Simulation summary

formula, system, theory, remark, result
"loss of a C atom from CC(O)CHCO* to the Rh(100) surface, leaving OCCHCO* + C*", -, harmonic transition-state theory on optB88-vdW//rev-vdW-DF2, the same calculation in rev-vdW-DF2 missed its lab check on barriers, "log10 of the forward rate constant in s⁻¹ (200 °C) 5.2; log10 of the forward rate constant in s⁻¹ (300 °C) 6.7; log10 of the forward rate constant in s⁻¹ (400 °C) 7.8; log10 of the backward rate constant in s⁻¹ (300 °C, per site at unit coverages) 1.2"
reaction Ir(MeCp)(cod)* → Ir(cod)* + (MeCp)* on Ir(111) precovered with 5.6 CO per nm², "1.61 nm² cell, cod: 1,5-cyclooctadiene", harmonic transition-state theory on r²SCAN+rVV10//rev-vdW-DF2, "the same calculation in rev-vdW-DF2 missed its lab check on clean surfaces' barriers; DFT didn't follow the whole path; may be too fast, as any rise to the separated fragments isn't counted", "log10 of the forward rate constant in s⁻¹ (200 °C) -0.3; log10 of the forward rate constant in s⁻¹ (300 °C) 1.9; log10 of the forward rate constant in s⁻¹ (400 °C) 3.5; log10 of the reaction probability per collision from the gas (300 °C, if the layer doesn't block it) -4.7"